DFT results

Within PBE0-D3(BJ)//ωB97X-D3(BJ), the gas-phase dissociation HCHO → HCO + H (remark: not checked against measurements) is found to have an energy required to break the bond at T = 0 K of 3.61 eV. the Cl⁻ + Ge(OH)3⁺ ion-pair channel of gas-phase GeCl(OH)3 under electron impact was studied in CCSD(T)//ωB97X-D3(BJ) (remark: not checked against measurements), where its 0 K thermochemical threshold energy equals 8.28 eV. a short-circuited CoSi2(001)/Hf0.5Zr0.5O2(001)/CoSi2(001) capacitor with a ferroelectric Pca2_1 film and Si-terminated electrodes (8 cation planes thick, ordered alloy, fluorite-type CoSi2 strained to fit the film, abrupt single-domain model, polarization counted from cubic fluorite) was studied in self-consistent HSE06 on r2SCAN+rVV10 geometries (remark: not checked against measurements; the electrode is strained by up to 5.1%; a hybrid is unreliable in the metal), where its out-of-plane electric field in the film (negative when opposite to the polarization) equals -0.6 MV/cm. Al(CH2CHCH2)(CH3)* → Al(CH3)* + CH2CHCH2* on Al/Ni-terminated NiAl(110) was studied in harmonic transition-state theory on r2SCAN+rVV10//rev-vdW-DF2 (remark: the same calculation in rev-vdW-DF2 missed its lab check on barriers; no saddle was found on the path), where its decadic logarithm of the forward rate coefficient in s⁻¹ at 200 °C equals 12.3, its decadic logarithm of the forward rate coefficient in s⁻¹ at 300 °C equals 12.4, its decadic logarithm of the forward rate coefficient in s⁻¹ at 400 °C equals 12.5 and its base-10 logarithm of the per-site reverse rate constant in s⁻¹ at 300 °C and unit coverages equals 11.6. trigonal lanthanum oxide (La2O3) (space group P-3m1, no. 164) (A-type structure, in tension along [10-10], other stresses relaxed) was studied in DFT (r2SCAN) (remark: not checked against measurements), where its engineering strain corresponding to the ideal tensile strength equals 25 %. One impact of a neutral 15 eV Ar atom on Cl-terminated Si(100)-(2×1) (one Cl per dimer atom) (incident along the normal, aimed at a point 0.1 Å from the middle of the widest gap between the top atoms, on a line that passes 1.90 Å from Si 1.2 Å below the top and 0.15 Å from Si 2.5 Å below the top, slab at 0 K) was studied in r2SCAN molecular dynamics (remark: not checked against measurements; the total energy wasn't well conserved; one trajectory, not a mean), where its kinetic energy retained by the reflected argon equals 1.31 eV and its Ar energy retention on reflection equals 8.7 %. An O atom (bonded to 3 Hf at 2.03 to 2.12 Å; 2.8 Å from the defect's centre; 5.8 Å into the amorphous HfO2 from the interface) at interstitial H (charge -1; 4.2 Å into the amorphous HfO2 from the interface) in a stack of amorphous Al2O3 with an amorphous HfO2 overlayer was studied in HSE06 ΔSCF (remark: atoms' shifts narrowly missed their lab check; one small model of the interface; includes a wider rearrangement of the stack), where its oxygen 1s binding energy minus its average over the interior of the amorphous HfO2 lacking the defect equals -0.28 eV. CH3CH2CH2CH3/Mo(110) was studied in rev-vdW-DF2 (remark: this method missed its lab check), where its E_ads (negative if bound) equals -0.48 eV and its formation energy relative to CH4(g) and H2(g) equals 1.47 eV.